Simulation summary

borophosphosilicate glass (Si28B6P4O75, B:P:Si = 3:2:14), reaction P-O + HF → P-F + H-O of one molecule with one P-O bond, for cleavage of an individual 1.56 Å P–O bond chosen for a low-lying transition state, target P bearing 4 O, departing O shared by 1 P and 1 Si, bridging angle 147°; r2SCAN+rVV10 (remark: the glass is a bond-switching model); ZPE correction to the energy of the reactant complex (relative to the isolated molecule and pristine glass) 0.08 eV; ZPE(products) − ZPE(free reactant molecule) − ZPE(empty glass) 0.10 eV
amorphous phase of HfO2, reaction Hf-O + H2 → Hf-H + H-O of one molecule with one Hf-O bond, for one 1.91 Å Hf–O bond selected for low product energy, attacked Hf coordinated by 6 O, leaving O by 2 Hf, Hf–O–Hf angle 140°; r2SCAN+rVV10 (remark: a learned potential made the glass; other bonds change too); ZPE correction to the energy of the reactant complex (relative to the isolated molecule and pristine glass) 0.22 eV
carbon-bridged OSG (SiCOH) with bridging CH2:O = 1:3 (model Si32C16O48H32), reaction Si-O + H2O → Si-OH + H-O of one molecule with one Si-O bond, a single typical 1.63 Å bond between the attacked Si (bound to 4 O) and the leaving O (bound to 2 Si, bond angle 144°); r2SCAN+rVV10 (remark: the glass is a bond-switching model); ZPE correction to the energy of the reactant complex (relative to the isolated molecule and pristine glass) 0.06 eV; ZPE(products) − ZPE(free reactant molecule) − ZPE(empty glass) 0.11 eV
amorphous SiO2 containing one OH for every six silicon atoms (simulated as Si36O75H6), reaction Si-OH + NH3 → Si-NH2 + H2O of one molecule with one Si-OH bond, at a representative 1.61 Å Si–O bond, with the attacked Si coordinated by 4 O, and the leaving O by 1 H and 1 Si at 123° to that bond; r2SCAN+rVV10 (remark: the glass is a bond-switching model); ZPE correction to the energy of the reactant complex (relative to the isolated molecule and pristine glass) 0.10 eV; ZPE of the transition state minus that of the free gas and the empty glass 0.01 eV; ΔE_ZPE for the reaction of the free gas with the empty glass, with the by-product removed to the gas phase -0.04 eV
non-crystalline SiCN hydrogenated to 39 at.% H (cell formula Si36N22C28H54), reaction Si-H + HF → Si-F + H2 of one molecule with one Si-H bond, cleavage of one typical 1.47 Å bond between the attacked Si (bonded to 1 H, 3 N) and H (bonded to 1 Si); r2SCAN+rVV10 (remark: the glass is a bond-switching model); ZPE correction to the energy of the reactant complex (relative to the isolated molecule and pristine glass) 0.07 eV; ZPE of the transition state minus that of the free gas and the empty glass -0.02 eV; ΔE_ZPE for the reaction of the free gas with the empty glass, with the by-product removed to the gas phase -0.15 eV
amorphous SiOCN with 11 at.% H (Si40O40N18C10H14 model), reaction Si-O + NH3 → Si-NH2 + H-O of one molecule with one Si-O bond, at one 1.68 Å bond picked for a low transition state, with the attacked Si bonded to 2 O, 1 N and 1 C, and the leaving O to 2 Si at an angle of 153° to the bond; r2SCAN+rVV10 (remark: the glass is a bond-switching model; other bonds change too); ZPE correction to the energy of the reactant complex (relative to the isolated molecule and pristine glass) 0.16 eV
methylated silica glass (SiCOH) with three Si atoms for every two methyl groups (simulation cell Si27C18O45H54), reaction Si-O + H2S → Si-SH + H-O of one molecule with one Si-O bond, site selected as typical, Si–O distance 1.62 Å, first shell of 3 O and 1 C for the attacked Si and 2 Si for the leaving O, Si–O–Si = 150°; r2SCAN+rVV10 (remark: the glass is a bond-switching model); ZPE correction to the energy of the reactant complex (relative to the isolated molecule and pristine glass) 0.07 eV; ZPE(products) − ZPE(free reactant molecule) − ZPE(empty glass) 0.13 eV
densified amorphous SiO2, reaction Si-O + HF → Si-F + H-O of one molecule with one Si-O bond, at one 1.63 Å bond picked as typical, with the attacked Si bonded to 4 O, and the leaving O to 2 Si at an angle of 148° to the bond; r2SCAN+rVV10 (remark: the glass is a bond-switching model); ZPE correction to the energy of the reactant complex (relative to the isolated molecule and pristine glass) 0.09 eV; ZPE of the transition state minus that of the free gas and the empty glass 0.00 eV; ZPE(products) − ZPE(free reactant molecule) − ZPE(empty glass) 0.12 eV
amorphous LaAlO3, reaction La-O + H2O → La-OH + H-O of one molecule with one La-O bond, at one 2.48 Å bond picked as typical, with the attacked La bonded to 8 O, and the leaving O to 4 La at angles of 94°, 98° and 147° to the bond; r2SCAN+rVV10 (remark: a learned potential made the glass; other bonds change too); ZPE correction to the energy of the reactant complex (relative to the isolated molecule and pristine glass) 0.12 eV
organosilica glass (SiCOH) with Si:CH3 = 3:1 (model composition Si30C10O55H30), reaction Si-O + H2 → Si-H + H-O of one molecule with one Si-O bond, breaking one 1.63 Å bond, chosen for its low saddle-point energy, between an attacked Si with 4 O ligands and a leaving O linking 2 Si at an angle of 126°; r2SCAN+rVV10 (remark: the glass is a bond-switching model); ZPE correction to the energy of the reactant complex (relative to the isolated molecule and pristine glass) 0.03 eV; ZPE of the transition state minus that of the free gas and the empty glass 0.10 eV; ZPE(products) − ZPE(free reactant molecule) − ZPE(empty glass) 0.25 eV
amorphous SiO_x network with stoichiometry x = 1.5 (represented by Si44O66), reaction Si-O + H2O → Si-OH + H-O of one molecule with one Si-O bond, one site chosen for a low TS energy: bond length 1.65 Å, Si under attack bound to 3 O and 1 Si, departing O bound to 2 Si, ∠Si–O–Si = 121°; r2SCAN+rVV10 (remark: the glass is a bond-switching model); ZPE correction to the energy of the reactant complex (relative to the isolated molecule and pristine glass) 0.10 eV; ZPE(products) − ZPE(free reactant molecule) − ZPE(empty glass) 0.11 eV
amorphous SiBCN with 8 at.% H (Si28B24N54C8H10 model), reaction Si-N + H2O → Si-OH + H-N of one molecule with one Si-N bond, for a single Si–N bond of 1.72 Å chosen as representative, the attacked Si having 3 N and 1 C nearest neighbours and the leaving N having 1 B and 2 Si, at 108° and 117° to the bond; r2SCAN+rVV10 (remark: the glass is a bond-switching model; other bonds change too; this glass's gap and easiest reactions may be those of defects); ZPE correction to the energy of the reactant complex (relative to the isolated molecule and pristine glass) 0.09 eV